Simulation summary

| Crystal | Space group | System | Method | Remark | Result |
|---|---|---|---|---|---|
| zeta′-Au5Sn | - | point defect Ga(Au) (next to 9 Au and 3 Sn), 1/20 substitution | TASK | doubtful | density of states within about 0.4 eV of the Fermi energy 0.244 states/eV per atom |
| cesium potassium sodium telluride CsKNa2Te2 | #164 | (10-10)-oriented surface, 9.3 Å thick film | AM05 | - | VBM depth below vacuum 3.45 eV |
| dehydroxylated pyrophyllite (Al2Si4O11) | #2 | - | HSE06+D3 | - | computed smallest direct gap 6.149 eV |
| intermetallic Pt3NiCuAl7 | #38 | - | HSE | - | density of states within about 0.4 eV of the Fermi energy 0.278 states/eV per atom |
| HgP2 | Cm | (11-20) surface, 10.0 Å film | MS-PBEl | - | computed E_gap 0.00 eV |
| lutetium orthovanadate | #15 | point defect Re(Lu), 1/4 substitution | TM | - | net spin magnetisation per cell 4 μB; largest local magnetic moment (spin contribution) 2.182 μB |
| cobalt thallium selenide Co2TlSe2 | #139 | (101)-oriented surface, 10.9 Å thick film | DFT-LDA | - | total magnetic moment per atom 0.00 Bohr magnetons per atom |
| zirconium tantalum molybdenum carbide Zr2Ta2MoC5 | #12 | - | MGGAC | - | density of states within about 0.4 eV of the Fermi energy 0.267 states/eV per atom |
| Pd7InSb2As2 | #12 | (001)-oriented surface, 15.1 Å thick film | GGA-PBEsol | - | surface energy per unit area 1.25 J/m^2 |
| intermetallic YSc2Pd4In | #166 | - | MS-PBEl | - | computed E_gap 0.00 eV |
| intermetallic NiAgCu2Al6 | #8 | neutral point defect v(Al) (site 4 of 6), simulation box of 30 atoms | optB88-vdW | - | density of states within about 0.4 eV of the Fermi energy 0.228 states/eV per atom |
| Ti4CoCu3 | I4mm | (100) surface, 6.4 Å film | EAM (force field) | - | surface energy per unit area 1.55 J/m^2 |
| Ca2FeRu3Si2P2 | #5 | - | r²SCAN | - | mean nearest-neighbour (NN) distance of iron for a coordination number of 4 2.270 Å; mean nearest-neighbour (NN) distance of ruthenium for a coordination number of 4 2.334 Å |
| intermetallic Ti4Fe | #87 | (100)-oriented surface, 10.6 Å thick film | r²SCAN | - | surface energy per unit area 2.44 J/m^2 |
| Ga2SeS | #160 | 2D sheet, 2-layer slab | rSCAN | doubtful | electron affinity χ 3.62 eV |
| Sr2HgAsSb | #36 | - | GGA-PBEsol | - | volume per atom 30.1 Å³/atom |